First-principles data

beryllium–phosphorus neutral-atom pair in isolation, vs. Ecm, classical scattering on the repulsive part of V(r), lowest state found by scalar-relativistic r2SCAN (remark: not checked against measurements) -> σMT(E = 100 eV) 1.62 Å², σMT(E = 300 eV) 0.773 Å², σMT(E = 1000 eV) 0.300 Å², σMT(E = 3000 eV) 0.0970 Å²
CH3NC adsorbed on the (131) surface of C54-phase TiSi2 with mixed Si/Ti termination (lattice parameters a < b < c) by optB88-vdW//rev-vdW-DF2 (remark: the same calculation in rev-vdW-DF2 missed its lab check) -> formation energy (gas-phase references: CH4, NH3, H2) 1.86 eV
wurtzite-type AlN, (0001) film strained biaxially by +3%, no domain walls by DFT (PBEsol) (remark: not checked against measurements) -> d33,eff of a clamped film along the film normal 8.55 pm/V
bare (111)-oriented iridium surface, Si atom (in SiH; bonded to H, and to 3 Ir of the surface) of the adsorbed product of the step SiH2Cl* → SiH2* + Cl* (earlier: SiH2Cl2 dissociates at its bond to Cl), surface concentration Γ = 0.98 nm⁻² by r2SCAN+rVV10 (remark: one H had left the Si atom beforehand, which the equation doesn't show; the product may have lower forms) -> d_Si-H 1.48 Å, min. Si-Ir bond length (to surface) 2.30 Å, d_max(Si–Ir) to the surface 2.35 Å, height above the topmost non-hydrogen atom of the adsorbate-free surface 1.7 Å
NH2/NH-terminated amorphous Si3N4 (4.3 NH2/nm², 4.3 NH/nm²), reaction [C5H7O2]* + MoO2Br2 → Br* + [C5H7O2]MoO2Br at a full inhibitor layer of acetylacetone (enol) (bound by Hacac + NH2* → C5H7O2* + NH3; 3.4 per nm²), less one molecule per cell,, 10 Pa gas pressure, 1.16 nm² cell by transition-state theory on HSE06-D3(BJ)//r2SCAN+rVV10 (remark: not checked against measurements; its edge-sharing tetrahedra may be unusually reactive; one patch of a glass that a learned potential made; the slab has a lower form; with estimated vibrations) -> log k (base 10, k in s⁻¹) for the surface reaction from the adsorbed state at 400 °C -7.2
monoclinic (P21/c) HfO2 with Y on 12.5% of the cation sites and compensating vacancies on 3.12% of the O sites, with the dopants filling adjacent cation planes in turn, normal to the polar phase's a axis, Hf28Y4O62 cell at its equilibrium lattice parameters by DFT (r2SCAN) (remark: not checked against measurements) -> energy referenced to the polar Pca21 structure -38.0 meV per formula unit
gallium nitride GaN, Zn–H complex (Zn_Ga–H_i), charge 0, atom: N with 1 H at 1.02 Å and 3 Ga at 1.95 Å, 1.0 Å from the defect by HSE06 ΔSCF on r2SCAN geometries (remark: such values missed their lab check) -> N 1s binding energy shift with respect to the pristine bulk 0.88 eV
aqueous cleavage of the Si-N bond of SiCl(OH)2-NHSiH3 (a cluster model of nitride with leftover Cl) by water, 3 additional explicit water molecules, pure water, associative mechanism by LC-ωPBE-D3(BJ)/SMD//B3LYP-D4 (remark: this method missed its lab check; ωB97M-V's Si-N barriers are far below those from measured etch rates) -> largest free energy barrier at 25 °C measured from the reactants or any preceding minimum 59.3 kJ/mol, log10 of the pseudo-first-order Eyring rate constant per bond in s⁻¹ at 25 °C in pure water 2.4
bare (100)-oriented copper surface, ordered monolayer of the phosphonic acid C18H39O3P (R-PO(OH)2 → RPO3* + H2, R = octadecyl) by BEEF-vdW on rev-vdW-DF2 geometries (remark: this kind of calculation missed its lab check) -> energetically most favorable coverage on a per-molecule basis (out of 3.94, 4.51 and 5.26) 3.94 molecules/nm²
clean Si(001)-(2×1), reaction AsH2C(CH3)3(g) → AsHC(CH3)3* + H* (dissociative adsorption) at neighbouring atoms of two dimers in one row (bare Ge and bare Ge), 2.36 nm² simulation cell by HSE06-D3(BJ)//r2SCAN+rVV10 (remark: not checked against measurements) -> adsorption energy of the reactant before it reacts (negative values mean binding) -1.56 eV
bixbyite In2O3, Mn replacing In, charge 0, spin 2, on the In site with 6 O at a mean 2.19 Å, about C2 symmetry, nucleus: In with 6 O at 2.14 to 2.20 Å, 3.39 Å from the atom with the most spin, mean of 2 alike by r2SCAN on HSE06 geometries -> ¹¹⁵In nuclear quadrupole coupling constant 146 MHz, Voronoi spin population of the atom 0.003 electrons
Ga2O3 (amorphous), O atom (neighbours Ga at 1.82 Å (which has 5 O), Ga at 1.91 Å (5 O), Ga at 2.20 Å (6 O)), quenched structure 4 without defects, reorganized into a lower-energy form, spectrum broadened by 1 eV, energy scale aligned using the measured ZnO peak by LAK with a full core hole on r2SCAN geometries (remark: not checked against measurements; a learned potential made the glass) -> O K-edge σ_abs at peak 1 of 2 1.31 Mb, σ_abs at O K-edge peak 2 of 2 0.56 Mb
reaction of surface-bound Si3H8 with one chlorine adatom to yield SiH3SiH2SiH2 and HCl, both adsorbed, on the Si-terminated (210) face of TiSi (b axis shortest, a axis longest) by harmonic transition-state theory on r2SCAN+rVV10//rev-vdW-DF2 (remark: the same calculation in rev-vdW-DF2 missed its lab check on barriers; an adsorbate has partly split; a lower path, on which other bonds change too, may exist) -> log10 of the forward rate constant in s⁻¹ at 200 °C, per site at unit coverages -3.0, log10 of the forward rate constant in s⁻¹ at 300 °C, per site at unit coverages -0.1, log10 of the forward rate constant in s⁻¹ at 400 °C, per site at unit coverages 1.9, common logarithm of the rate constant of the back reaction in s⁻¹ per site, at 300 °C and unit coverages 7.2
single cadmium adatom on a suspended hexagonal SiO2 bilayer without defects by r2SCAN+rVV10 (remark: not checked against measurements) -> trans-sheet penetration energy barrier measured from the as-landed position 1.45 eV
magnesium impurity in the Σ = 5 (001) twist grain boundary of bcc molybdenum, solute coverage 1.01 atoms/nm² by DFT (r2SCAN) (remark: this method missed its lab check) -> most negative segregation energy among the sites, from the most stable site in bulk Mo (negative = attractive) -0.34 eV
gas-phase ion-pair formation e⁻ + Ti(OMe) → Ti⁺ + OCH3⁻ + e⁻ by B2GP-PLYP-D3(BJ)//ωB97X-D3(BJ) (remark: not checked against measurements; a ground state's spin is unsure) -> 0 K thermochemical limit for the reaction 9.16 eV